Calculated properties

Q: What does r2SCAN give for TiPt12In3 (P4/mmm)?
A: The cell parameter a is 3.995 Å and the unit-cell parameter c is 15.97 Å.

Q: What does HSE06 give for Hf substituting for V in Cu3V2O8 (P-1) (1 in 4)?
A: The cell parameter a is 5.246 Å, the b-axis length is 5.484 Å, the unit-cell parameter c is 6.572 Å, the mean distance between the dopant and its 4 nearest neighbours is 1.971 Å and the ΔV_atom/V_atom is -0.868 %.

Q: What does HSE06 give for LiNbO3-type MgTiO3 (R3c)?
A: The cell parameter a is 5.060 Å, the unit-cell parameter c is 13.70 Å, the mass density is 3.942 g/cm³, the average nearest-neighbor distance ⟨d_NN⟩ is 1.882 Å and the minimum interatomic distance is 1.841 Å.
In experiments on MgTiO3 (R3c), a = 5.077, c = 13.716 Å (LiNbO3-type, quenched from 21 GPa and 1600 °C, measured at ambient pressure, powder X-ray diffraction). In experiments on MgTiO3 (geikielite, R-3), the density is 3.895 g/cm³.

Q: What does r2SCAN give for ordered Mg0.5Zn0.5MoO4 (P2)?
A: The cell parameter a is 4.685 Å, the b-axis length is 5.715 Å and the unit-cell parameter c is 4.886 Å.

Q: What does r2SCAN give for V4AlC2P (P-6m2)?
A: The cell parameter a is 2.975 Å and the unit-cell parameter c is 11.96 Å.

Q: What does PBEsol give for Cu replacing Co (next to 6 Co, 3 Rh and 3 Ru) in Ru5Rh3Co4 (P3m1) (x_Cu = 6.25%)?
A: The cell parameter a is 2.650 Å, the unit-cell parameter c is 24.79 Å, the mean distance between the dopant and its 12 nearest neighbours is 2.611 Å and the ΔV_atom/V_atom is 0.251 %.

Q: What does r2SCAN give for In6AlAs2Sb5 (Cm)?
A: The cell parameter a is 7.813 Å, the b-axis length is 4.511 Å and the unit-cell parameter c is 25.88 Å.

Task: estimate the r2SCAN result for Sn replacing Ga (site 1 of 2) in Ga4Al3P7 (Imm2) (sublattice concentration 1/8).
Answer: cell parameter a 3.885 Å, b-axis length 27.16 Å, unit-cell parameter c 5.506 Å, mean distance between the dopant and its 4 nearest neighbours 2.551 Å and ΔV_atom/V_atom 1.761 %

Q: What does r2SCAN give for SrAg4Zn (P-6m2)?
A: The cell parameter a is 5.759 Å and the unit-cell parameter c is 4.400 Å.

Q: What does r2SCAN give for Na substituting for K in FrKCl2 (R-3m) (1 in 7)?
A: The cell parameter a is 4.658 Å, the unit-cell parameter c is 23.66 Å, the mean distance between the dopant and its 6 nearest neighbours is 3.015 Å and the ΔV_atom/V_atom is -2.168 %.

Q: What does r2SCAN give for Ga replacing Al in AgAlSSe (I212121) (sublattice concentration 1/8)?
A: The cell parameter a is 5.765 Å, the b-axis length is 5.964 Å, the unit-cell parameter c is 10.63 Å, the mean distance between the dopant and its 4 nearest neighbours is 2.350 Å and the ΔV_atom/V_atom is 0.131 %.

Q: What does r2SCAN give for Be3ZnTe4 (P-43m)?
A: The cell parameter a is 5.776 Å.

Q: What does r2SCAN give for Te replacing I in gamma-Ag3SI (sublattice concentration 1/9)?
A: The cell parameter a is 6.902 Å, the unit-cell parameter c is 8.564 Å, the mean distance between the dopant and its 6 nearest neighbours is 2.915 Å and the ΔV_atom/V_atom is -0.289 %.

Task: estimate the HSE06 result for P replacing Al (site 1 of 3) in Al4CO4 (Cmc21) (x_P = 6.25%).
Answer: cell parameter a 5.824 Å, b-axis length 8.388 Å, unit-cell parameter c 9.044 Å, mean distance between the dopant and its 4 nearest neighbours 1.888 Å and ΔV_atom/V_atom -0.989 %

Task: estimate the r2SCAN result for As replacing Si in CaAl2Si2 (P63/mmc) (sublattice concentration 1/12).
Answer: cell parameter a 4.148 Å, unit-cell parameter c 14.21 Å, mean distance between the dopant and its 4 nearest neighbours 2.578 Å and ΔV_atom/V_atom 0.053 %

Q: What does r2SCAN give for Mn replacing Mo (next to 8 Mo) in NbMo3 (Fm-3m) (x_Mn = 4.17%)?
A: The cell parameter a is 6.345 Å, the mean distance between the dopant and its 8 nearest neighbours is 2.719 Å and the ΔV_atom/V_atom is -1.074 %.